Formula	Space group	Method	Result
Sr$_2$LaTi$_3$H$_3$O$_6$	P6$_3$/mmc, #194	r²SCAN	volume 12.3 Å³ per atom
GaSi2	P-3m1	r²SCAN	volume 20.7 Å³ per atom
BiNbSbSe$_6$	C2, #5	r2SCAN+rVV10	largest atomic moment 0.52 μB; magnetisation 0.00 T; size of the spin polarisation at Fermi level 0.00 %; lead of parallel spins over the best other order -5 meV per magnetic atom
CrNiSi2	Pnnm	r²SCAN	volume 12.2 Å³ per atom